Simulation summary

Bi2PdSn3Sr3 [P-62m, no. 189], (10-10) surface, 21.2 Å slab
functional: BEEF-vdW
DOS within ~0.2 eV of EF: 0.420 states/eV per atom

Hf3S4Se2 [P31m]
functional: rVV10
B0: 38 GPa

Cs2I6KNa3 [Cm, no. 8]
functional: SOGGA
computed E_gap: 3.42 eV

PTe2Y3, (10-10) surface slab, roughly 11 angstroms thick, using the ordered phase's crystallographic axes, outermost tellurium atoms replaced by selenium
functional: DFT-HSE06
DOS within ~0.2 eV of EF: 0.437 states/eV per atom

Co2Ge4Hf3 [C2/m, no. 12]
functional: DFT-r2SCAN
remark: doubtful: a missing or small moment may come from starting with too little spin, or none
DOS within ~0.4 eV of EF: 0.531 states/eV per atom

Heusler Pd2SnTm
functional: DFT-r2SCAN
DOS within ~0.2 eV of EF: 2.395 states/eV per atom
Fermi velocity averaged over the Fermi surface: 1.536 10⁵ m/s
degree of spin polarisation around EF: -82.15 %
largest on-site spin moment: 1.597 Bohr magnetons

Hf5ZrMnZn5 [Imm2]
functional: DFT-PBEsol
cell volume per atom: 17.0 Å³/atom

CuO3Si [Pmma, no. 51], germanium incorporated on the oxygen sublattice (2-fold site), on 1 of 24 sublattice sites
functional: DFT-PBEsol
remark: not the ground state; doubtful: it includes the strain energy of another functional's geometry
ΔE_sub: 6.44 eV

F3Nb2O2 [C2/c, no. 15], (001) surface, 10.7 Å slab
functional: r2SCAN+rVV10
IP: 4.22 eV

BaPdSiGe2 [I4mm]
functional: MS-B86bl
DOS within ~0.4 eV of EF: 0.345 states/eV per atom

Nb4Pt3Rh [P4/mmm, no. 123], (110) surface, 9.9 Å slab
functional: DFT-r2SCAN
DOS within ~0.2 eV of EF: 0.870 states/eV per atom

BaCu2EuGa4 [Amm2, no. 38]
functional: AM05+U
magnetization M: 0.90 μ_B/atom

BaLa2Zn3 [P4/mmm], (101) surface, 14.3 Å film
functional: DFT-r2SCAN
computed E_gap: 0.00 eV

Br2SeSr2, atomically thin sheet
functional: HSE03
IP: 7.23 eV

SbSiTe3 [R-3, no. 148]
functional: vdW-DF2
remark: doubtful: it includes the strain energy of another functional's geometry
E_form: -0.01 eV per atom

Mg2Cd4Se5Te [P1], I substituting for Se (site 5 of 5), 1 in 20
functional: DFT-HSE06
computed widest DOS gap near the Fermi level EF: 1.704 eV
computed E_gap (HOMO-LUMO): 0.000 eV

La8P3SbTe4 [R-3m, no. 166], neutral lanthanum-site vacancy (next to 2 P, 1 Sb and 3 Te), 32-site supercell, all Δμ = 0 relative to the elemental phases
functional: r2SCAN+SOC
remark: doubtful: it includes the strain energy of another functional's geometry
E_form: 3.30 eV

AgPdZr [P4/nmm, no. 129], molybdenum incorporated on the zirconium sublattice, on 1 of 8 sublattice sites
functional: SOGGA
DOS within ~0.4 eV of EF: 0.516 states/eV per atom

Ga3RhSc3Si2 [P31m, no. 157], magnesium incorporated on the scandium sublattice, on 1 of 9 sublattice sites
functional: DFT-HSE06
remark: doubtful: it includes the strain energy of another functional's geometry
ΔE_sub: 1.53 eV

Al2CoRh [Fm-3m, no. 225], iron incorporated on the cobalt sublattice, on 1 of 8 sublattice sites
functional: mBEEF
remark: doubtful: it includes the strain energy of another functional's geometry
ΔE_sub: 0.25 eV

TiIr2 [Cmmm]
functional: vdW-DF
cell volume per atom: 15.3 Å³/atom

As5BGa4 [I-4, no. 82], neutral interstitial boron, 40-site supercell, all Δμ = 0 relative to the elemental phases
functional: DFT-HSE06
remark: doubtful: it includes the strain energy of another functional's geometry
E_form: 3.70 eV

GaNi4Pt4 [I4/mmm, no. 139], (100) surface, 7.8 Å slab
functional: DFT-r2SCAN
remark: doubtful
magnetization M: 0.42 μ_B/atom

Ba7In3O2 [P2/m, no. 10]
functional: r2SCAN+D3(BJ)-ATM
DOS within ~0.4 eV of EF: 0.565 states/eV per atom

ordered Hf0.625Zr0.375C [P3m1, no. 156], neutral zirconium-site vacancy (site 2 of 3), 48-atom supercell
functional: DFT-r2SCAN
mean outward relaxation of the nearest neighbours around the defect: 0.047 Å
maximum host-atom displacement: 0.083 Å

AlGe2Ni2Si [P1, no. 1]
functional: DFT-HSE06
cell volume per atom: 13.7 Å³/atom

Ag3Au7 [C2/m, no. 12]
functional: r2SCAN+SOC
remark: doubtful: it includes the strain energy of another functional's geometry
E_form: -0.06 eV per atom

Ni12ReW2 [I4/m, no. 87]
functional: DFT-HSE06
cell volume per atom: 11.2 Å³/atom

AlCrIn2O6 [R3, no. 146]
functional: r2SCAN+rVV10
largest on-site spin moment: 2.557 Bohr magnetons

La2Ni3PtGe4 [C222], Al substituting for Ge (site 1 of 3), 1 in 12
functional: DFT-r2SCAN
DOS within ~0.4 eV of EF: 0.585 states/eV per atom

HgK2Se4Sn [I-42m, no. 121], (100) surface, 12.0 Å slab
functional: LAK
IP: 5.89 eV

CaSe2Y [R-3m, no. 166]
functional: r2SCAN+D3(BJ)
DOS within ~0.4 eV of EF: 0.355 states/eV per atom